Simulation summary

PET-OMat-S (machine-learned potential) gives the zirconium tungsten boride ZrWB4 in No. 187 (remark: without LO-TO splitting) a highest zone-center phonon of 879 cm-1.

PBE gives the scandium indium gallium nitride ScInGaN3 in No. 156 a calculated smallest direct gap of 1.797 eV.